Simulation summary

r²SCAN+rVV10 run on Pb3HgSe2Te2 (R3m) (remark: doubtful: it includes the strain energy of another functional's geometry) finished: formation energy = -0.4 eV per atom
DFT-PBEsol run on SrMg2Sb2O8 (R-3), +2.25% biaxial strain in the (0001) plane finished: hole mass (harmonic mean over directions) = 2.837 m_e, energy relative to the unstrained cell = 6.688 meV/atom, mean in-plane stress, positive in tension = 3.651 GPa
r²SCAN+rVV10 run on Lu2Ge2O5 (P-3m1) finished: formation energy = -2.3 eV per atom
DFT-r2SCAN run on MoTi4GeSi2 (Imm2), -2.4% biaxial strain parallel to (001) finished: longest distance from Si to its first shell of neighbours = 2.889 Å, strain normal to the (001) plane = 2.639 %
HSEsol run on Pt7Ni (Fm-3m), -1% uniaxial strain along [111] (remark: doubtful) finished: volume = 14 Å³ per atom
DFT-PBEsol run on NiLaO6Cl (P312) (remark: not the ground state; without LO-TO splitting) finished: highest zone-center phonon frequency = 667 cm⁻¹
LAK run on Cd2Pd4Mg3 (P-3m1) finished: density of states within about 0.2 eV of the Fermi level = 0.327 states/eV per atom
DFT-r2SCAN run on TiCoSi (P-62m), +1.5% shear strain between [11-20] and [0001] finished: mean distance to the nearest neighbour = 2.394 Å, shortest distance from Co to its first shell of neighbours = 2.312 Å, longest distance from Co to its first shell of neighbours = 2.947 Å
r²SCAN+SOC run on ScHgCuTe3 (Cm) (remark: doubtful) finished: mean electron effective mass = 0.85 electron masses
GFN1-xTB (tight binding) run on ordered In0.8Ga0.2N (I4/m) finished: shear modulus (Hill average) = 69.74 GPa, Young's modulus (Hill average) = 174.8 GPa, elastic constant C11 = 244.3 GPa, elastic constant C12 = 67.24 GPa, elastic constant C13 = 43.97 GPa, elastic constant C33 = 264.6 GPa
PBEsol+DMFT run on CrGaB2O6 (R-3), +2.25% uniaxial strain along [0001] finished: largest lasting moment of a d shell in the paramagnet = 2.967 μB, largest instantaneous moment of a d shell = 3.095 μB
MACE-MPA-0 (machine-learned potential) run on TiBa2O2S2 (P2_1/m) (remark: without LO-TO splitting) finished: highest zone-center phonon frequency = 762 cm⁻¹
PET-OMat-S (machine-learned potential) run on GaFeTi2 (F-43m), with the lattice vectors of Mn2FeGa finished: longitudinal speed of sound in a polycrystal = 7.076 km/s, transverse speed of sound in a polycrystal = 3.174 km/s, elastic Debye temperature = 467.1 K
DFT-HSE06 run on Al5P2AsSb2 (Imm2) finished: calculated band gap = 1.5 eV
Stillinger-Weber (force field) run on ZnCd2Te3 (P3m1) finished: volume = 32 Å³ per atom
DFT-HSE06 run on AlRhRuTi (F-43m), -1.2% biaxial strain parallel to (110) (remark: doubtful) finished: calculated smallest direct gap = 0.462 eV